crystal  system  theory  shortest P-Cu bond length between adsorbate and surface [Å]
PF3 adsorbed on bare Cu(111)  coverage 1.14 per nm², intact  rev-vdW-DF2  2.19